DFT results

Task: estimate the r2SCAN result for AuSn (space group P6₃/mmc, No. 194) (NiAs-type, (10-10)[-12-10] shear, other stress components relaxed).
Answer: interatomic distance of the most elongated Au-Sn neighbor pair at 0% applied shear strain 2.880 Å, interatomic distance of the most elongated Au-Sn neighbor pair at 1.4% applied shear strain 2.880 Å, interatomic distance of the most elongated Au-Sn neighbor pair at 3.5% applied shear strain 2.881 Å, interatomic distance of the most elongated Au-Sn neighbor pair at 7% applied shear strain 2.886 Å, interatomic distance of the most elongated Au-Sn neighbor pair at 10.5% applied shear strain 2.893 Å and interatomic distance of the most elongated Au-Sn neighbor pair at 14% applied shear strain 2.903 Å